Simulation summary

With DFT-r2SCAN, we obtain for CaErO(BO3) [Pnma] a hole mass (along c) of 1.3 m_e, a hole mass (along a) of 4.3 m_e and a hole mass (along b) of 7.2 m_e.

With r2SCAN+rVV10, we obtain for orthorhombic PuAgCsS₃ [Cmcm] a volume of 27.0 Å³/atom.

Calculations on monoclinic Mn₂LiF₆ [C2] with r2SCAN+U yield a hole mass (at 18° from [10−1]) of 3.8 m_e and a hole mass (along b) of 5.9 m_e.

Calculations on orthorhombic bismuth [Cmcm] with r2SCAN+rVV10 yield a nearest neighbours (Bi–Bi) of 3.05 Å.

With r2SCAN+rVV10, we obtain for hexagonal Y₇P₃ [P6₃mc] a states at the Fermi level of 0.68 per eV per atom.

Calculations on orthorhombic AlAuEu [Pnma] with DFT-r2SCAN yield a net moment of 0.00 μB/atom.

Calculations on monoclinic TmKSiS₄ [P2₁] with DFT-r2SCAN (remark: 4f levels left out) yield an energy above hull of 0.0 meV/atom and a density of 3.55 g/cm³.

Calculations on monoclinic W₆PCl₁₇ [C2] with r2SCAN+U+rVV10 yield a net moment of 0.00 μB/atom.

With r2SCAN+rVV10, we obtain for monoclinic SnSbTe₄ [C2/m] a width of hyperbolic range of 0.75 eV and a mean interband ε2 from 800 to 2500 nm of 40.

Calculations on triclinic CoLaN₃ [P-1] with DFT-r2SCAN yield an elastic constant (C44) of 32.8 GPa, an elastic constant (C55) of 26.6 GPa, an elastic constant (C66) of 33.3 GPa, an elastic constant (C14) of 16.4 GPa, an elastic constant (C15) of 4.1 GPa and an elastic constant (C16) of -2.9 GPa.

Calculations on tetragonal Zn₃Ni₄Ge [I4/mmm] with DFT-r2SCAN (remark: metallic, and in good metals electrons carry most of the heat) yield a bulk over shear modulus of 3.85, a longitudinal sound speed of 5.08 km/s, a transverse sound speed of 2.23 km/s, a mean sound speed of 2.52 km/s, a Debye temperature of 330 K and a minimum lattice thermal conductivity of 1.0 W/(m K).

Calculations on trigonal IrCoAgF₆ [P-31c] with r2SCAN+U yield a net moment of 0.00 μB/atom.

Calculations on trigonal V₂Sr₄O₉ [P-3c1] with DFT-r2SCAN yield a field gradient Vzz (V) of 0.92 ×10²¹ V/m², a field gradient's asymmetry (V) of 0.00, a quadrupole coupling size (V) of 1.15 MHz and a highest NQR line (V) of 0.247 MHz.

With DFT-r2SCAN, we obtain for monoclinic Ga₃Rh₄Mg₂ [C2/m] a states at the Fermi level per eV per atom of its element (Rh 4d) of 0.36, a states at the Fermi level per eV per atom of its element (Ga 4s) of 0.052 and a states at the Fermi level per eV per atom of its element (Ga 4p) of 0.23.

With r2SCAN+rVV10, we obtain for CaC2S2O6F6 [R-3] a mean Bader charge (Ca) of 1.70 e, a mean Bader charge (C) of 1.90 e, a mean Bader charge (S) of 3.47 e, a mean Bader charge (O) of -1.41 e and a mean Bader charge (F) of -0.66 e.

Calculations on Sr2Fe3O3S2 [Pbam] with DFT-r2SCAN yield an elastic constant (C44) of 57.6 GPa, an elastic constant (C55) of 67.0 GPa and an elastic constant (C66) of 42.0 GPa.